Calculated properties

We ran CCSD(T)//ωB97X-D3(BJ) on the gas-phase dissociative ionization e⁻ + SnH(NH2) → SnH + NH2⁺ + 2 e⁻ (remark: not checked against measurements) and found that its thermodynamic energy threshold E_thr at 0 K is 14.32 eV.